amorphous Ta2O5 with 4.7 OH per nm² on which Ru(chd)(CO)3 has adsorbed as Ru(chd)(CO)2* with release of CO, H2 adsorbed, A = 1.27 nm² per cell / transition-state theory on optB88-vdW//r2SCAN+rVV10 (remark: not checked against measurements; one patch of a glass that a learned potential made; the precursor's own reaction is doubtful; the slab has a lower form) / Arrhenius parameter E_a of molecular desorption at 250 °C: 0.02 eV / log10 of the molecular desorption rate constant in s⁻¹ at 150 °C: 12.4 / log10 of the molecular desorption rate constant in s⁻¹ at 250 °C: 12.5 / log10 of the molecular desorption rate constant in s⁻¹ at 350 °C: 12.5 / log10 of the molecular desorption rate constant in s⁻¹ at 450 °C: 12.5
CoSi2(111) terminating in a Si-Co-Si sandwich layer, without adsorbates, tricarbonyl(trimethylenemethane)ruthenium adsorbed on a full inhibitor layer of (dimethylamino)trimethylsilane (bound by SiMe3(NMe2) → SiC5H14N* + H*; 2.7 per nm²), 1.10 nm² surface unit cell, gas-phase pressure of 10 Pa / transition-state theory on optB88-vdW//r2SCAN+rVV10 (remark: not checked against measurements; with estimated vibrations) / common logarithm of the fraction of sites occupied by the intact molecule at equilibrium at 250 °C, disregarding reactions: -8.1
clean W(110) surface, reaction MoOCl4 → MoOCl3* + Cl* at a full inhibitor layer of butanethiol (bound by BuSH → C4H9S* + ½ H2; 6.1 per nm²), 1.48 nm² surface unit cell, gas-phase pressure of 10 Pa / transition-state theory on optB88-vdW//r2SCAN+rVV10 (remark: not checked against measurements; each molecule is taken to wait as the bound ion; from a constrained structure, not a true saddle; the inhibitors move aside, over an unknown barrier; the top may be a constrained point on the way into the layer; with estimated vibrations) / log10 of the rate constant of the reverse reaction in s⁻¹ at 400 °C: 2.9
amorphous HfO2 with 6.7 OH per nm², tetrakis(dimethylamido)hafnium adsorbed on a full inhibitor layer of butanoic acid (bound by nPrCOOH + OH* → C4H7O2* + H2O; 5.0 per nm²), less one molecule per cell,, 1.19 nm² cell, gas at 10 Pa / transition-state theory on ωB97M-V//r2SCAN+rVV10 (remark: not checked against measurements; one patch of a glass that a learned potential made; with estimated vibrations) / common logarithm of the fraction of sites occupied by the intact molecule at equilibrium at 250 °C, disregarding reactions: -6.5
bare Ru(0001), reaction [C4H9S]* + AlH3(NMe3) → H* + [C4H9S]AlH2(NMe3) (AlH3(NMe3) = trihydrido(trimethylamine)aluminium) at a full inhibitor layer of butanethiol (bound by BuSH → C4H9S* + ½ H2; 5.7 per nm²), 1.57 nm² cell / r2SCAN+rVV10 (remark: not checked against measurements; other bonds change too) / adsorbed-product state energy with respect to the isolated reactants: 0.73 eV / reaction energy from the separated reactants to the separated products: 0.90 eV
clean NiSi(010) facet (space group No. 62 in the Pnma setting, shortest lattice vector b), reaction MoCl5 → MoCl4* + Cl* at a full inhibitor layer of butanethiol (bound by BuSH → C4H9S* + H*; 4.4 per nm²), less one molecule per cell,, 1.13 nm² surface unit cell, gas-phase pressure of 10 Pa / transition-state theory on optB88-vdW//r2SCAN+rVV10 (remark: not checked against measurements; an unconfirmed saddle; the product can fall back, so it assumes a further step that takes 1 s; the reference layer relaxed to a lower form; the slab has a lower form; with estimated vibrations) / common logarithm of the net per-site reaction rate in s⁻¹ at 250 °C, competition from other reactions ignored: -1.2 / common logarithm of the net per-site reaction rate in s⁻¹ at 400 °C, competition from other reactions ignored: -2.4 / common logarithm of the net per-site reaction rate in s⁻¹ at 550 °C, competition from other reactions ignored: -4.5
wz-CoO(0001) with 5.7 bridging OH nm⁻², as a model of the native oxide on cobalt, tetrakis(dimethylamido)hafnium adsorbed on a full inhibitor layer of 3-hexyne (bound by hexyne + H* → C6H11*; 2.8 per nm²), less one molecule per cell,, A = 1.40 nm² per cell / transition-state theory on r2SCAN+rVV10 (remark: not checked against measurements; it binds more strongly between the inhibitors; rates may be too high at low temperature; with estimated vibrations) / Arrhenius parameter E_a of molecular desorption at 250 °C: 0.83 eV / log10 of the prefactor of molecular desorption in s⁻¹ at 250 °C: 19.1 / log10 of the molecular desorption rate constant in s⁻¹ at 150 °C: 9.1 / log10 of the molecular desorption rate constant in s⁻¹ at 250 °C: 11.1 / log10 of the molecular desorption rate constant in s⁻¹ at 350 °C: 12.3
Si(100)-(2×1):H with one H per dimer atom, reaction SnCl4 → SnCl3* + Cl*, A = 1.18 nm² per cell / optB88-vdW//r2SCAN+rVV10 (remark: r2SCAN+rVV10 missed its lab check on barriers; an approximate top, which may be no true saddle) / activation barrier relative to the adsorbed state: 1.15 eV / transition-state level, with the zero of energy at the separated reactants: 0.64 eV
clean Cu(111) surface, HfCl4 adsorbed on a full inhibitor layer of FC6H4NH2 (bound by FC6H4NH2 → C6H5NF* + ½ H2; 5.4 per nm²), less one molecule per cell,, 1.48 nm² surface unit cell, gas-phase pressure of 10 Pa / transition-state theory on optB88-vdW//r2SCAN+rVV10 (remark: not checked against measurements; with estimated vibrations) / common logarithm of the fraction of sites occupied by the intact molecule at equilibrium at 250 °C, disregarding reactions: -8.1
Mo(110) + (2×1)-O(3-fold hollow) at θ = 1/2, reaction Ru(tmm)(CO)3 → RuC6H6O2* + CO* (Ru(tmm)(CO)3 = tricarbonyl(trimethylenemethane)ruthenium) at a full inhibitor layer of butanethiol (bound by BuSH → C4H9S* + ½ H2; 5.0 per nm²), 1.82 nm² surface unit cell, gas-phase pressure of 10 Pa / transition-state theory on r2SCAN+rVV10 (remark: not checked against measurements; a structure isn't fully relaxed; from a constrained structure, not a true saddle; the final products' energy is unknown; with estimated vibrations) / common logarithm of the net per-site reaction rate in s⁻¹ at 150 °C, competition from other reactions ignored: -39.9 / common logarithm of the net per-site reaction rate in s⁻¹ at 250 °C, competition from other reactions ignored: -32.5 / common logarithm of the net per-site reaction rate in s⁻¹ at 350 °C, competition from other reactions ignored: -27.5
amorphous MoO3 with 4.1 OH per nm² (a model of molybdenum's native oxide), carrying the product of O-H* + Ru(acac)2(CO)2 → O-Ru(acac)(CO)2* + Hacac, H2 adsorbed, 1.46 nm² cell / transition-state theory on HSE06-D3(BJ)//r2SCAN+rVV10 (remark: not checked against measurements; one patch of a glass that a learned potential made; the precursor's own reaction is doubtful) / log10 of the molecular desorption rate constant in s⁻¹ at 150 °C: 12.9 / log10 of the molecular desorption rate constant in s⁻¹ at 250 °C: 12.8 / log10 of the molecular desorption rate constant in s⁻¹ at 350 °C: 12.7 / log10 of the molecular desorption rate constant in s⁻¹ at 450 °C: 12.7
clean TiN(100), bis(N,N'-diisopropylacetamidinato)manganese adsorbed, 1.78 nm² surface unit cell, gas-phase pressure of 10 Pa / transition-state theory on r2SCAN+rVV10 (remark: not checked against measurements) / common logarithm of the fraction of sites occupied by the intact molecule at equilibrium at 250 °C, disregarding reactions: 0.0
dimerized (100) face of Si0.5Ge0.5 (2×1 reconstruction, every dimer atom singly H-terminated), reaction Si-H* + Si3H8 → Si-SiH(SiH3)2* + H2, A = 1.22 nm² per cell / r2SCAN+rVV10 (remark: one random arrangement of the alloy) / H-H separation at the saddle point (bond formed in the reaction): 0.80 Å / Si-Si separation at the saddle point (bond formed in the reaction): 3.80 Å / shorter of the two scissile silicon–hydrogen bond distances at the transition state: 2.14 Å / silicon–hydrogen distance in the transition state for the longer of the two such bonds broken in the reaction: 2.36 Å / lower bound on the imaginary frequency along the reaction coordinate at the transition state: 264 1/cm
amorphous SiO2 film surface with an areal OH density of 4.1/nm², reaction O-[C3H9Si]* + TiBr4 → O-TiBr3* + [C3H9Si]Br at a full inhibitor layer of (dimethylamino)trimethylsilane (bound by SiMe3(NMe2) + H* → SiC3H9* + C2H7N; 2.8 per nm²), less one molecule per cell,, 1.45 nm² surface unit cell, gas-phase pressure of 10 Pa / transition-state theory on HSE06-D3(BJ)//r2SCAN+rVV10 (remark: not checked against measurements; one patch of a glass that a learned potential made; the slab has a lower form; with estimated vibrations) / common logarithm of the net per-site reaction rate in s⁻¹ at 250 °C, competition from other reactions ignored: -13.6 / common logarithm of the net per-site reaction rate in s⁻¹ at 400 °C, competition from other reactions ignored: -10.6 / common logarithm of the net per-site reaction rate in s⁻¹ at 550 °C, competition from other reactions ignored: -8.7
hydroxylated monoclinic ZrO2(-111), with 4.5 bridging OH per nm², carrying the product of O-H* + Ru(cymene)(chd) → O-Ru(cymene)(chd·H)*, reaction Ru(cymene)(chd·H)* + H2 → RuH(cymene)(chd·H)* + H* (with that H on an atom that held the fragment), 1.33 nm² surface unit cell, gas-phase pressure of 10 Pa / transition-state theory on r2SCAN+rVV10 (remark: not checked against measurements; a lower path may exist; the product can fall back, so it assumes a further step that takes 1 s; with estimated vibrations) / common logarithm of the net per-site reaction rate in s⁻¹ at 150 °C, competition from other reactions ignored: -9.5 / common logarithm of the net per-site reaction rate in s⁻¹ at 250 °C, competition from other reactions ignored: -9.8 / common logarithm of the net per-site reaction rate in s⁻¹ at 350 °C, competition from other reactions ignored: -9.9 / common logarithm of the net per-site reaction rate in s⁻¹ at 450 °C, competition from other reactions ignored: -10.0
bare Co(0001), reaction Hf(NEtMe)4 → C12H31HfN4* + H* (by C-H scission; Hf(NEtMe)4 = tetrakis(ethylmethylamido)hafnium), 1.47 nm² cell / rev-vdW-DF2//r2SCAN+rVV10 (remark: not checked against measurements) / energy of the adsorbed products relative to the separated reactants, with surface annealing: -2.29 eV